With HSE06 hybrid DFT, we obtain for Al substituting for Cd (site 2 of 6) in CdO (space group P3m1) (1 in 24) (remark: doubtful) a M_tot per cell of 0.000 Bohr magnetons and a maximum local spin moment of 0.000 Bohr magnetons.
Calculations on the RhRu5Ta6 (110) surface (space group C2/m, monoclinic) (t_film = 8.1 Å) with HSE06 hybrid DFT yield a DOS within ~0.2 eV of EF of 0.544 states/eV per atom.
With PET-MAD-S 1.6+D3(BJ) (machine-learned potential), we obtain for AgCu3Ca4Te4F4 (space group I-42m, tetragonal) a polycrystalline transverse sound velocity of 1.739 km s⁻¹ and a θD^el of 218.5 K.
Calculations on the point defect La(Sr) (site 3 of 3) in Au4Sr5Ge (space group P4/mmm, tetragonal) (substitution level 1/20) with MACE-MPA-0 (machine-learned potential) yield a ΔE_sub of -0.36 eV.
Calculations on Cu6Ca3As3Sb2P (space group P31m, trigonal) with HSE06 hybrid DFT (remark: doubtful: it includes the strain energy of another functional's geometry) yield an E_mix (ref. CaCu2AsSb and CaCu2AsP, both P3m1) of 7.029 meV/atom.
Calculations on Ti4Pt3NiGe4 (space group Amm2) with HSE06 hybrid DFT yield a computed largest gap near EF of 1.120 eV and a computed ε(lowest unoccupied) − ε(highest occupied) of 1.120 eV.
With HSE06 hybrid DFT, we obtain for the point defect Pt(Au) (next to 6 Bi and 2 Cu) in Bi3Sn3Cu4Au2 (space group P3m1, trigonal) (substitution level 1/6) a DOS within ~0.4 eV of EF of 0.370 states/eV per atom.
Calculations on the MgCa2S3 (10-10) surface (space group P-3m1, trigonal) (t_film = 10.1 Å) with HISS yield a computed energy gap of 3.19 eV.